DFT results

## Σ7(321)[$\bar{1}$11] symmetric tilt GB of CsCl-type NiAl with Cl replacing Al, number of solute atoms per unit GB area = 1.09 nm⁻²
DFT (PBEsol) results
remark: not checked against measurements
E$_{seg}$ at the most stable site vs. the same site type in bulk NiAl (negative if bound): -1.36 eV